Computed values

DFT-HSE06 run on ordered Sc0.5Ga0.25Al0.25N (space group #6), neutral Al self-interstitial, 32 atoms per supercell, pure elements as reference (remark: doubtful: it includes the strain energy of another functional's geometry) finished: E_form = 4.00 eV